{"compound": "orthorhombic RaTl", "space_group": "Cmcm, No. 63", "method": "r2SCAN", "net magnetic moment [μB/atom]": 0.00}
{"compound": "rhombohedral hafnium molybdate", "space_group": "R-3m, No. 166", "method": "r2SCAN+rVV10", "net magnetic moment [μB/atom]": 0.00}
{"compound": "orthorhombic La3As2Se", "space_group": "Immm, No. 71", "method": "r2SCAN+rVV10", "net magnetic moment [μB/atom]": 0.00}
{"compound": "rhombohedral Ca2Rh3Sb", "space_group": "R-3m, No. 166", "method": "r2SCAN", "net magnetic moment [μB/atom]": 0.00}
{"compound": "HgNbO3", "space_group": "P41212", "method": "r2SCAN", "net magnetic moment [μB/atom]": 0.00}
{"compound": "monoclinic MnRuSn", "space_group": "P21/m, No. 11", "method": "r2SCAN", "net magnetic moment [μB/atom]": 0.00}
{"compound": "monoclinic ordered In0.125Ga0.375Al0.5I2", "space_group": "P2, No. 3", "method": "HSEsol", "net magnetic moment [μB/atom]": 0.00}
{"compound": "tetragonal Ca2AlTaN4", "space_group": "I-4, No. 82", "method": "HSE06", "net magnetic moment [μB/atom]": 0.00}